MoMnP2 (P6_3/mmc, No. 194) by PBEsol -> magnetic moment 0.35 μB per atom
(100) Co2CsP2 surface (I4/mmm, No. 139), d_slab = 12.7 Å by PBEsol -> magnetic moment 0.09 μB per atom
(110) FeMn4Ta5 surface (P4/mmm, No. 123), d_slab = 8.6 Å by r2SCAN -> magnetic moment 0.52 μB per atom
U2RbKO6 (Fm-3m, No. 225) by LDA+U+SOC -> magnetic moment 0.12 μB per atom
(110) Pt4Fe surface (I4/m, No. 87), d_slab = 4.3 Å by PBEsol -> magnetic moment 0.91 μB per atom
Hf5Mn4Ga (P4/mmm), (110) surface, 8.9 Å film by PBEsol -> magnetic moment 0.47 μB per atom
MnPd10 (C2/m), (001) surface, 11.8 Å film by PBEsol -> magnetic moment 0.47 μB per atom
Rb2NaCuF6 (Fm-3m) by PBEsol -> magnetic moment 0.20 μB per atom
(11-20) CoW surface (R-3m, No. 166), d_slab = 5.4 Å by HSE06 -> magnetic moment 0.80 μB per atom
(0001) Fe3Mn surface (P6_3/mmc, No. 194), d_slab = 7.8 Å by HSE06 -> magnetic moment 3.30 μB per atom
(100) AlFe5Mn2 surface (I4/mmm, No. 139), d_slab = 3.9 Å by HSE06 -> magnetic moment 2.71 μB per atom
(100) AlCuCo surface (P2_1/m, No. 11), d_slab = 11.5 Å by HSE03 -> magnetic moment 0.59 μB per atom
Rh2BaF12 (P-1, No. 2), two-dimensional structure, 2-layer by r²SCAN+D3(BJ) -> magnetic moment 0.27 μB per atom
Sn2Pt2MnLi (P-4m2, No. 115) by LDA+SOC -> magnetic moment 0.58 μB per atom
(10-10) Ni2Pd surface (P-3m1, No. 164), d_slab = 9.0 Å by LDA -> magnetic moment 0.56 μB per atom
AuFeLa3 (C2/m, No. 12) by HISS -> magnetic moment 0.45 μB per atom